First-principles data

[r²SCAN + spin-orbit coupling] CsCl-type BaTe (remark: The undoped crystal's own electrons and holes change the coefficient by 10 μV/K or more up to 10¹⁸ per cm³ at 900 K, and the second set's often at heavier doping and lower temperature too. Those values hang on the gap, and on giving electrons and holes the same relaxation time. r2SCAN usually makes a gap too narrow. HSE06 gives these bands a gap of 1.42 eV): undoped carriers of each sign (600 K) = 1.2e+15 per cm³, undoped carriers of each sign (900 K) = 9.3e+16 per cm³